RPBE//r2SCAN+rVV10 gives the removal of one surface atom as NbO2(g) on O-exchanged, initially bare NbN(100) (5.2 N nm⁻² replaced) (simulation cell with a 0.78 nm² cross-section parallel to the surface) (remark: not checked against measurements; an upper bound; the slab may be too thin) a removal energy (at the easiest site found, with any ligands taken from the surface) of 4.96 eV.

r2SCAN+rVV10 gives the removal of one surface atom as GaH2(g) on GaAs(110) surface carrying 13.3 adsorbed hydrogen atoms per nm², with no adsorbates beforehand (simulation cell with a 1.35 nm² cross-section parallel to the surface) (remark: not checked against measurements; a rebuilt layer, which a real surface needn't reach; an upper bound) a removal energy (at the easiest site found, with any ligands taken from the surface) of 3.95 eV.

rev-vdW-DF2//r2SCAN+rVV10 predicts that the removal of one surface atom as H2O(g) on initially bare rutile GeO2(110), after adsorbing 8.4 HCl per nm² (1.07 nm² cell) (remark: not checked against measurements; an upper bound; sensitive to the slab's thickness) has a removal energy (at the easiest site found, with any ligands taken from the surface) of 1.02 eV.

r2SCAN+rVV10 predicts that the removal of one surface atom as GeF2(g) on (2×1)-reconstructed Ge(100) with one H on every dimer atom after H→F exchange of 1.6 per nm² (simulation cell with a 1.28 nm² cross-section parallel to the surface) (remark: not checked against measurements; an upper bound) has a removal energy (at the easiest site found, with any ligands taken from the surface) of 4.08 eV.